Computed values

We ran DFT (PBE) on NiRu3Al3 in Cm and found that its atomic volume is 13.4 Å³ per atom.
We ran r2SCAN meta-GGA on MoPtSi in F-43m (remark: without LO-TO splitting) and found that its maximum zone-center phonon frequency (no LO-TO splitting) is 253 1/cm.
We ran HSEsol on ordered AlP0.6As0.4 in R3m (uniaxially strained by +2% along [0001]) and found that its theoretical bandgap energy is 1.81 eV.
When Ni2In3 in P-3m1 is calculated with DFT (PBEsol), the N(E) within ~0.2 eV of E_F is 0.336 states/eV per atom.